First-principles data

PrTeCl (space group P4/nmm) / GGA-PBEsol / maximum local spin moment 2.041 μ_B
NaFeGe2O6 pyroxene(1 1 0), 13.1 Å thin film / GGA-PBEsol (remark: not the ground state) / maximum local spin moment 3.845 μ_B